a single Cu adatom at an A step (with a square microfacet), with Al in every second site of its edge, of Cu(111) by PBEsol (remark: the same calculation in r2SCAN+rVV10 missed its lab check on metal adatoms; the added element's arrangement is assumed) => adsorption energy at the step's foot, from the free atom (negative if bound) -3.853 eV
Ru/Ir(111) (single adatom, B step, triangular microfacet) by r²SCAN+rVV10 (remark: this method missed its lab check on metal adatoms; the program warned about an electronic state; functionals disagree on its spin) => adsorption energy at the step's foot, from the free atom (negative if bound) -6.040 eV
a single Mo adatom at a close-packed step, with Cu in every second site of its edge, of Mo(110) by RPBE (remark: the same calculation in r2SCAN+rVV10 missed its lab check on metal adatoms; the adatom is metastable, as it's lower once it enters or rearranges the surface; the added element's arrangement is assumed) => adsorption energy at the step's foot, from the free atom (negative if bound) -5.177 eV
one adsorbed Rh atom at a B-type step (triangular microfacet) of Rh(111) with an alternating Rh–Si step edge by RPBE (remark: the same calculation in r2SCAN+rVV10 missed its lab check on metal adatoms; the added element's arrangement is assumed) => adsorption energy at the step's foot, from the free atom (negative if bound) -4.717 eV
single Al adatom at a B-type step on Al(111) by r²SCAN+rVV10 (remark: this method missed its lab check on metal adatoms) => adsorption energy at the step's foot, from the free atom (negative if bound) -3.468 eV
a single Ir adatom at a close-packed step of W(110) by PBEsol (remark: the same calculation in r2SCAN+rVV10 missed its lab check on metal adatoms) => adsorption energy at the step's foot, from the free atom (negative if bound) -8.743 eV